Within DFT (r2SCAN), CaMn2AsN in Cmcm is found to have an energy separation to the next valence band of the same spin of 0.05 eV.